DFT results

Q: What does PBEsol at r²SCAN's lattice give for the complex formed by Hf-site Sr and O-site C in monoclinic HfO2 (C1-symmetric defect at the 3-fold O site, q = +2)?
A: The ⟨d(C–O)⟩ over 2 O neighbors of the defect C is 1.328 Å.